First-principles data

am-InGaZnO₄, O atom (neighbours Zn at 1.89 Å (which has 4 O), Zn at 1.91 Å (3 O), In at 2.07 Å (5 O); 2.46 Å from the defect) at an O vacancy (charge 0; the missing O was bonded to 1 In, 1 Ga and 1 Zn; nearest metals In at 1.4 Å, Ga at 1.6 Å, Zn at 2.3 Å, Zn at 2.8 Å and Zn at 3.0 Å)
functional: r2SCAN
remark: not checked against measurements; a learned potential made the glass; with the core hole its sign may differ
initial-state O 1s binding-energy shift (relative to its element's mean in the defect-free film): 0.04 eV
initial-state O 1s binding-energy shift (relative to the same atom without the defect): 0.78 eV